DFT (r2SCAN) predicts that Mg5AgAl in C2/c, no. 15 has a number of 4d electrons per silver atom in filled states of 9.9, a normalized first moment of the occupied Ag 4d projected density of states about E_F of -5.65 eV, a number of 3p electrons per aluminum atom in filled states of 3.3 and a normalized first moment of the occupied Al 3p projected density of states about E_F of -2.75 eV.